aqueous [Al(OH)₃(NH₂)]⁻ → [AlCl(OH)₃]⁻ conversion by HCl with release of NH₃, 1 M in pure H2O, no dissociation, no explicit solvent waters by PBE0-D3(BJ)/SMD//B3LYP-D4 (remark: checked against only a few measurements) -> Gibbs energy of reaction at 25 °C -128.9 kJ/mol
aqueous-phase reaction between Si(OH)₂(CH₃)(NHSiH₃) and H₂O forming Si(OH)₃(CH₃) and SiH₃(NH₂), 1 M in pure H2O, no dissociation, no explicit solvent waters by r²SCAN-D4/SMD//B3LYP-D4 (remark: checked against only a few measurements) -> Gibbs energy of reaction at 25 °C -40.4 kJ/mol
aqueous-phase reaction between NH₂OH and SiF(OH)₂(OSiH₃) forming SiF(OH)₂(ONH₂) and SiH₃(OH), 1 M in pure H2O, no dissociation, no explicit solvent waters by LC-ωPBE-D3(BJ)/SMD//B3LYP-D4 (remark: checked against only a few measurements) -> Gibbs energy of reaction at 25 °C 22.9 kJ/mol
the aqueous reaction Si(OH)2(OSiH3)(CH2NH2) + H2O → Si(OH)3(CH2NH2) + SiH3(OH), undissociated molecules at 1 mol/L in pure water, no explicit solvent by r²SCAN-D4/SMD//B3LYP-D4 (remark: checked against only a few measurements) -> Gibbs energy of reaction at 25 °C -8.8 kJ/mol
aqueous reaction HOOCCOOH + Sn(OH)3(OGa(OH)2(H2O)) → Sn(OH)3(OC(O)(C(O)(OH))) + Ga(OH)3(H2O), 1 M in pure H2O, no dissociation, no explicit solvent waters by ωB97M-V/SMD//B3LYP-D4 (remark: checked against only a few measurements) -> Gibbs energy of reaction at 25 °C -4.6 kJ/mol, electronic energy of reaction 9.8 kJ/mol
transformation of Mo(O)₂(OH)(OMo(O)₂(OH)) into S(O)₂(OH)(OMo(O)₂(OH)) by aqueous H₂SO₄ with Mo(O)₂(OH)₂ as the by-product, 1 M in pure H2O, no dissociation, no explicit solvent waters by ωB97M-V/SMD//B3LYP-D4 (remark: checked against only a few measurements) -> Gibbs energy of reaction at 25 °C 17.0 kJ/mol, electronic energy of reaction 21.6 kJ/mol
aqueous-phase reaction between NH₂OH and Ge(OH)₂(SiH₃)₂ forming Ge(OH)₂(ONH₂)(SiH₃) and SiH₄, 1 M in pure H2O, no dissociation, no explicit solvent waters by ωB97M-V/C-PCM//B3LYP-D4 (remark: checked against only a few measurements) -> Gibbs energy of reaction at 25 °C -35.5 kJ/mol
the aqueous reaction H2O + Ge(OH)3(SiH3) → Ge(OH)4 + SiH4, undissociated molecules at 1 mol/L in pure water, no explicit solvent by ωB97M-V/SMD//B3LYP-D4 (remark: checked against only a few measurements) -> Gibbs energy of reaction at 25 °C -31.9 kJ/mol, electronic energy of reaction -16.1 kJ/mol
aqueous reaction H13FSi9 (SMILES F[Si]12[SiH2][SiH]3[SiH2][SiH]([SiH2][SiH]1[SiH2]3)[SiH2]2) + H2O → H15FOSi9 (SMILES O[Si]1(F)[SiH2][SiH]2[SiH2][SiH2][SiH2][SiH]([SiH2]2)[SiH2]1), 1 M in pure H2O, no dissociation, no explicit solvent waters by r²SCAN-D4/SMD//B3LYP-D4 (remark: checked against only a few measurements) -> Gibbs energy of reaction at 25 °C -71.5 kJ/mol
aqueous-phase reaction between H₂O and GeH(GeH₃)₂(SiH₃) forming H₂ and Ge(OH)(GeH₃)₂(SiH₃), 1 M in pure H2O, no dissociation, no explicit solvent waters by LC-ωPBE-D3(BJ)/SMD//B3LYP-D4 (remark: checked against only a few measurements) -> Gibbs energy of reaction at 25 °C 16.3 kJ/mol
aqueous-phase reaction between CH₃C(O)OOH and Si(OH)(GeH₃)₃ forming CH₃COOH and Si(OH)(GeH₃)₂(OGeH₃), 1 M in pure H2O, no dissociation, no explicit solvent waters by PBE0-D3(BJ)/SMD//B3LYP-D4 (remark: checked against only a few measurements) -> Gibbs energy of reaction at 25 °C -424.2 kJ/mol
the aqueous reaction H3PO4 + Si(OH)3(SiH3) → Si(OH)3(OP(O)(OH)2) + SiH4, undissociated molecules at 1 mol/L in pure water, no explicit solvent by LC-ωPBE-D3(BJ)/SMD//B3LYP-D4 (remark: checked against only a few measurements) -> Gibbs energy of reaction at 25 °C -110.3 kJ/mol
aqueous-phase reaction between H₂O and InCl₂(NH₂)(H₂O) forming NH₃ and InCl₂(OH)(H₂O), 1 M in pure H2O, no dissociation, no explicit solvent waters by ωB97M-V/SMD//B3LYP-D4 (remark: checked against only a few measurements) -> Gibbs energy of reaction at 25 °C 43.0 kJ/mol, electronic energy of reaction 55.4 kJ/mol
aqueous reaction HOOCCOOH + Zn(OH)(OGa(OH)2(H2O))(H2O)2 → Ga(OH)2(OC(O)(C(O)(OH)))(H2O) + Zn(OH)2(H2O)2, 1 M in pure H2O, no dissociation, no explicit solvent waters by r²SCAN-D4/SMD//B3LYP-D4 (remark: checked against only a few measurements) -> Gibbs energy of reaction at 25 °C 44.5 kJ/mol
the aqueous reaction HCl + SiF(OSiH3)3 → SiFCl(OSiH3)2 + SiH3(OH), undissociated molecules at 1 mol/L in pure water, no explicit solvent by r²SCAN-D4/SMD//B3LYP-D4 (remark: checked against only a few measurements) -> Gibbs energy of reaction at 25 °C 21.6 kJ/mol
the aqueous reaction Si(OH)3(CH=CH2) + H2O → CH2(=CH2) + Si(OH)4, undissociated molecules at 1 mol/L in pure water, no explicit solvent by ωB97M-V/SMD//B3LYP-D4 (remark: checked against only a few measurements) -> Gibbs energy of reaction at 25 °C -103.3 kJ/mol, electronic energy of reaction -91.2 kJ/mol